ωB97M-V/SMD//B3LYP-D4 gives the aqueous oxidation of the Si-Si bond of Si(OH)-Si at a corner of a ten-atom cage cut from silicon and capped with H, as on a (111) face (a cluster model of silicon) by H2O2 with HCl (3 further explicit waters, etchant at 1 mol/L, its parts already together, multistep oxidation) (remark: this method missed its lab check) an electronic energy of the reactant complex relative to the separated reactants of -40.5 kJ/mol, an electronic energy of the first transition state relative to the separated reactants (Si-O forms and H transfer) of 43.0 kJ/mol, an electronic energy of the intermediate relative to the separated reactants (adduct) of 35.3 kJ/mol, an electronic energy of the second transition state relative to the separated reactants (Si-O forms, Si-Si breaks, O-O breaks and H transfer) of 56.3 kJ/mol and an electronic energy of the product complex relative to the separated reactants of -551.6 kJ/mol. PBEsol on HSE06 geometries predicts that F on O's site next to Ge on Al's site in alpha-Al2O3 in R-3c (charge -1, spin 1/2, about C1 symmetry, nucleus: Al with 6 O at 1.87 to 2.03 Å, 3.03 Å from the atom with the most spin) (remark: this charge is never the stable one; the isotropic part lacks core polarization) has an isotropic ²⁷Al hyperfine coupling a of 39.9 MHz and an axial ²⁷Al hyperfine coupling b (A∥ = a + 2b) of 3.76 MHz.